Ti2CoNi3ZnGa (#160)
functional: r2SCAN meta-GGA
total magnetic moment per atom: 0.0 μB per atom

CuNOF4 (#9)
functional: r2SCAN+U
rigidity modulus: 20 GPa
E: 52 GPa

TiCu2Au (Pmmn), (010) surface
functional: r2SCAN meta-GGA
work function φ: 4.6 eV

K6PbMgSc4S12 (P2/m)
functional: HSE06 hybrid DFT
theoretical band gap E_g: 1.2 eV

Ca3LaNi2Co2N4 (Cmm2)
functional: DFT (PBEsol)
volume: 15 Å³/atom

NiTaN2 (#166)
functional: r2SCAN meta-GGA
density ρ: 9.06 g/cc
energy relative to competing phases: 268 meV per atom
DOS at the Fermi level: 0.75 per eV per atom

Cr2NbO6 (P21)
functional: r2SCAN+U
remark: the magnetic order is undecided
total magnetic moment per atom: 0.6 μB per atom

Fe3NS2 (#5)
functional: r2SCAN meta-GGA
volume: 15 Å³/atom

V3SeF7 (#15)
functional: r2SCAN+U
volume: 15 Å³/atom

AlGe2N3 (Pca21)
functional: r2SCAN+rVV10
theoretical band gap E_g: 2.2 eV

bismuth cobaltite (#9)
functional: r2SCAN+U
B_0: 102 GPa

MgFe3CuAs4 (#215)
functional: r2SCAN meta-GGA
highest magnetic moment on any atom: 3.33 μB
saturation magnetic polarisation J_s: 0.00 T
FM stabilisation energy against the most favourable competing order: -346 meV per magnetic atom

ZrOS (P213)
functional: r2SCAN, harmonic
r2SCAN wavenumber of the lowest Γ-point optical phonon (negative when imaginary): 142 cm⁻¹
highest Γ-point phonon frequency without LO-TO splitting (r2SCAN): 579 cm⁻¹
r2SCAN frequency of the softest cell-doubling mode (imaginary shown as negative): 90 cm⁻¹
wavenumber of the largest imaginary mode at the r²SCAN level (written as negative, 0 if absent): 0 cm⁻¹
maximum phonon frequency (r2SCAN): 626 cm⁻¹
average phonon frequency (r2SCAN): 302 cm⁻¹

NiZrN2 (R-3m)
functional: r2SCAN meta-GGA
highest magnetic moment on any atom: 1.28 μB
saturation magnetic polarisation J_s: 0.00 T
FM stabilisation energy against the most favourable competing order: -22.3 meV per magnetic atom

CdZn4O5 (I4/mmm)
functional: r2SCAN meta-GGA
volume: 12 Å³/atom

Y3N (#194)
functional: r2SCAN meta-GGA
remark: the magnetic order is undecided
total magnetic moment per atom: 0.4 μB per atom